* geminite (CuHAsO4·H2O): r2SCAN+U+rVV10 mean Bader effective charge QB of Cu 1.33 e, mean Bader effective charge QB of H 0.65 e, mean Bader effective charge QB of As 2.84 e, mean Bader effective charge QB of O -1.22 e